alpha-ZnP2 (P4_32_12, No. 96), (001)-oriented surface, 18.4 Å thick / DFT-PBEsol / electron affinity 3.64 eV